Within r2SCAN with HSE06 band edges, Pb substituting for Si in alpha-quartz SiO$_2$ in No. 154 (remark: spin-orbit coupling matters here, and is left out; the host's gap may be too narrow) is found to have a transition level above valence band (0/-1) of 4.64 eV, a transition level below conduction band (0/-1) of 3.16 eV, a transition level above valence band (-1/-2) of 4.92 eV and a transition level below conduction band (-1/-2) of 2.87 eV.
An O atom (bonded to 1 In, 1 Ga and 1 Zn; to 1 In, 1 Ga and 2 Zn without the defect; 2.77 Å from the defect) at interstitial H (charge +1; as a hydroxyl; nearest metals Zn at 2.3 Å, Zn at 2.6 Å, Zn at 2.6 Å, Zn at 2.7 Å and Ga at 2.8 Å) in amorphous InGaZnO4 was studied in HSE06 on r2SCAN geometries (remark: such values missed their lab check; a learned potential made the glass), where its quadrupole coupling C_Q of ¹⁷O equals 4.10 MHz.
Within LAK, N in place of O in a stack of (001) monoclinic HfO$_2$ between (001) Ti$_3$AlC electrodes (N = 7.5×10¹³ cm⁻², 1.7 Å from the electrode's outermost plane at interface 1, site with 2 Hf and 1 Ti bonds) (remark: one site in one model; the defect moves or rebonds away from this site; not checked against measurements) is found to have a formation energy at the electrode's Fermi level (against N2 molecules and O2 molecules) of 2.45 eV.
F on O's site next to interstitial H in monoclinic ZrO2 in P21/c (charge +1, spin 1/2, on the O site with 3 Zr at a mean 2.09 Å, about C1 symmetry, nucleus: Zr with 6 O at 2.11 to 2.21 Å and 1 F at 2.23 Å, with the most spin) was studied in r2SCAN on HSE06 geometries (remark: hardly checked against measurements for such a metal; this charge is never the stable one; much of the isotropic part may be the PAW potential's error; the isotropic part is numerically unsure by about 3 MHz; the orbital term is left out, and may be large; the isotropic part lacks core polarization; in a test radical the isotropic part was over 25% off the all-electron value), where its isotropic ⁹¹Zr hyperfine coupling a equals 53.9 MHz.
Within RPBE, H at the coincidence interface of Mo(001) with TiN(001) (one solute atom per 0.79 nm², matched at 8:9 surface cells, rotated by 45°, TiN strained by -0.7% and -0.7%) (remark: the same calculation in r2SCAN missed its lab check; an idealized interface, with no sites tried inside the TiN) is found to have a Rice-Wang change in the work of separation per solute atom (negative if embrittling) (solute on the Mo fracture surface) of -0.61 eV.
a freestanding HfO$_2$ membrane with ($\bar{1}$11) faces and 6 cation layers, derived from the monoclinic P21/c polymorph (bare, doped with 1 Si for Hf per 44 Å² cell, dopants in the middle layers) was studied in LDA on r2SCAN+rVV10 geometries (remark: not checked against measurements), where its solution energy (taking up α-cristobalite and giving off monoclinic HfO2) equals 1.755 eV per Si and its magnitude of the change on doping in the vacuum-level step equals 0.06 eV.
Within RPBE//rev-vdW-DF2, HF/Pt(111) (remark: the same calculation in rev-vdW-DF2 missed its lab check) is found to have an adsorption energy (negative if bound) of -0.03 eV.
Sr on W's site in 2H-WS2 in P63/mmc was studied in hybrid DFT (HSE06) (remark: not converged with the cell's size; a lower state may be missing), where its zero phonon line (hole capture at charge -2) equals 0.85 eV, its relaxation energy (hole capture at charge -2) equals 0.06 eV, its emission peak if radiative (hole capture at charge -2) equals 0.79 eV and its emission width at 300 K (hole capture at charge -2) equals 0.13 eV.